DFT results

According to RPBE, the tetragonal PdS (121) surface has a H adsorption energy (RPBE) of -0.34 eV, an adsorption energy of OH calculated with the RPBE functional of 0.81 eV and a relative adsorption energy Ead(H) − Ead(OH) at the RPBE level of -1.15 eV.

According to RPBE, the Li2Mg2Cu (01-12) surface (space group R-3m, no. 166) has a H adsorption energy (RPBE) of -0.31 eV.

At the RPBE level, the Zr4CoCu3 (001) surface (space group Pmm2, no. 25) shows a H adsorption energy (RPBE) of -0.61 eV, a Cl adsorption energy (RPBE) of -2.23 eV and a RPBE adsorption energy difference E_ads(H) − E_ads(Cl) of 1.62 eV.

According to RPBE, the (021) surface of ZrTi2O (space group Cmmm) has a H adsorption energy (RPBE) of -1.045 eV.

According to RPBE, the Ba3Co10O17 (0001) surface (space group R-3m, no. 166) has a H adsorption energy (RPBE) of -0.55 eV, an adsorption energy of CH3 calculated with the RPBE functional of 0.86 eV and a relative adsorption energy Ead(H) − Ead(CH3) at the RPBE level of -1.41 eV.

At the RPBE level, the Co3GaPb2 (0001) surface (space group P6/mmm, no. 191) shows a H adsorption energy (RPBE) of -0.48 eV, an adsorption energy of CO calculated with the RPBE functional of -1.53 eV and a relative adsorption energy Ead(H) − Ead(CO) at the RPBE level of 1.05 eV.

According to RPBE, the Ti3Co2Ga3 (10-10) surface (space group P-62m, no. 189) has a H adsorption energy (RPBE) of -0.75 eV, an adsorption energy of OH calculated with the RPBE functional of -1.549 eV and a relative adsorption energy Ead(H) − Ead(OH) at the RPBE level of 0.80 eV.

At the RPBE level, LaCu5Sn (space group P63/mmc, no. 194) (slab: large) shows a H adsorption energy (RPBE) of -0.50 eV.

According to RPBE, the stannite-type Cu2MgSnSe4 (001) surface (remark: relaxed again to a volume 9% larger than its try's) has a H adsorption energy (RPBE) of 0.93 eV.

At the RPBE level, the Co2Al9 (111) surface (space group P21/c, no. 14) shows a H adsorption energy (RPBE) of -0.281 eV, an adsorption energy of CO calculated with the RPBE functional of -1.82 eV and a relative adsorption energy Ead(H) − Ead(CO) at the RPBE level of 1.54 eV.

At the RPBE level, the (101) surface of tetra-auricupride (CuAu) shows a H adsorption energy (RPBE) of 0.19 eV, an adsorption energy of OH calculated with the RPBE functional of 0.78 eV and a relative adsorption energy Ead(H) − Ead(OH) at the RPBE level of -0.59 eV.

At the RPBE level, the Pu2Ir3Ga (01-12) surface (space group R-3m, no. 166) (slab: large) shows a H adsorption energy (RPBE) of -0.674 eV.

According to RPBE, MgPdAu4 (space group C2/m, no. 12) has a H adsorption energy (RPBE) of 0.096 eV, an adsorption energy of CO calculated with the RPBE functional of -0.71 eV and a relative adsorption energy Ead(H) − Ead(CO) at the RPBE level of 0.81 eV.

At the RPBE level, the (0001) surface of BaIr (space group R-3m) (slab: large) shows a H adsorption energy (RPBE) of -0.34 eV, an adsorption energy of CO calculated with the RPBE functional of -0.43 eV and a relative adsorption energy Ead(H) − Ead(CO) at the RPBE level of 0.09 eV.

According to RPBE, the (121) surface of Hf3Cu4Si4 (space group Immm) has a H adsorption energy (RPBE) of -0.27 eV.

At the RPBE level, the PrRh2Sn4 (100) surface (space group Pnma, no. 62) shows a H adsorption energy (RPBE) of -0.02 eV, an adsorption energy of CO calculated with the RPBE functional of -0.984 eV and a relative adsorption energy Ead(H) − Ead(CO) at the RPBE level of 0.96 eV.

According to RPBE, the (311) surface of CrPt2 (space group Cmmm) has a H adsorption energy (RPBE) of -0.34 eV.

According to RPBE, Mg6GaGe2 (space group Immm, no. 71) has a H adsorption energy (RPBE) of -0.10 eV.

According to RPBE, the FeB-type ZrGe (210) surface has a H adsorption energy (RPBE) of -0.08 eV.

According to RPBE, the BaIn6Sn (100) surface (space group P4/mmm, no. 123) (remark: relaxed again to a volume 9% larger than its try's) has a H adsorption energy (RPBE) of 0.31 eV.

At the RPBE level, the tetragonal MoB (100) surface (slab: large) shows a H adsorption energy (RPBE) of -0.82 eV.

At the RPBE level, the PtSi2 (101) surface (space group Pnnm, no. 58) shows a H adsorption energy (RPBE) of 0.103 eV, an adsorption energy of CO calculated with the RPBE functional of -0.87 eV and a relative adsorption energy Ead(H) − Ead(CO) at the RPBE level of 0.97 eV.

At the RPBE level, the ErMgNi (010) surface (space group Cmcm, no. 63) shows a H adsorption energy (RPBE) of -0.665 eV, an adsorption energy of CO calculated with the RPBE functional of -1.65 eV and a relative adsorption energy Ead(H) − Ead(CO) at the RPBE level of 0.98 eV.

At the RPBE level, the (017) surface of Ag3Au4 (space group Immm) shows a H adsorption energy (RPBE) of 0.19 eV, an adsorption energy of OOH calculated with the RPBE functional of 4.329 eV and a relative adsorption energy Ead(H) − Ead(OOH) at the RPBE level of -4.14 eV.

At the RPBE level, the Er2FeIr3 (10-12) surface (space group P63/mmc, no. 194) shows a H adsorption energy (RPBE) of -0.75 eV, an O adsorption energy (RPBE) of -1.80 eV and a RPBE adsorption energy difference E_ads(H) − E_ads(O) of 1.05 eV.

At the RPBE level, ZrNiIr (space group Imma, no. 74) (slab: large) shows a H adsorption energy (RPBE) of -0.933 eV.

According to RPBE, the Ti2Ge (11-21) surface (space group P-62m, no. 189) has a H adsorption energy (RPBE) of -1.22 eV, a N adsorption energy (RPBE) of -2.91 eV and a RPBE adsorption energy difference E_ads(H) − E_ads(N) of 1.686 eV.

At the RPBE level, the (0001) surface of VFe6Ge (space group R-3m) (slab: large) shows a H adsorption energy (RPBE) of -0.36 eV, an adsorption energy of CH3 calculated with the RPBE functional of 0.80 eV and a relative adsorption energy Ead(H) − Ead(CH3) at the RPBE level of -1.16 eV.

According to RPBE, the (110) surface of AcPtAl (space group P213) has a H adsorption energy (RPBE) of -0.504 eV, an adsorption energy of CO calculated with the RPBE functional of -1.03 eV and a relative adsorption energy Ead(H) − Ead(CO) at the RPBE level of 0.52 eV.

According to RPBE, Sc3Ni (space group Pnma, no. 62) has a H adsorption energy (RPBE) of -1.03 eV.

According to RPBE, the Hf3BeN (130) surface (space group Cmcm, no. 63) has a H adsorption energy (RPBE) of -1.059 eV.

According to RPBE, BaAu5Ga3 (space group Cmcm, no. 63) has a H adsorption energy (RPBE) of 0.012 eV, an adsorption energy of CO calculated with the RPBE functional of -0.19 eV and a relative adsorption energy Ead(H) − Ead(CO) at the RPBE level of 0.20 eV.